According to ωB97X-D3(BJ), gaseous n-C5H12⁺ (doublet, cation of: pentane) has a lowest Hirshfeld spin population on one CH2 group of 0.18 and a highest Hirshfeld spin population on one CH2 group of 0.34.